{"compound": "Sr₂Zn₃Al₂", "space_group": "No. 12", "method": "r2SCAN", "elastic constant C44 [GPa]": 39.1, "elastic constant C55 [GPa]": 23.2, "elastic constant C66 [GPa]": 22.5, "elastic constant C15 [GPa]": 0.1, "elastic constant C25 [GPa]": -15.6, "elastic constant C35 [GPa]": 6.3}
{"compound": "Ca₂Au₅Si", "space_group": "No. 107", "method": "r2SCAN", "remark": "elastically unstable", "elastic constant C11 [GPa]": 80.1, "elastic constant C12 [GPa]": 84.5, "elastic constant C13 [GPa]": 71.9, "elastic constant C33 [GPa]": 80.3, "elastic constant C44 [GPa]": 10.0, "elastic constant C66 [GPa]": 24.2}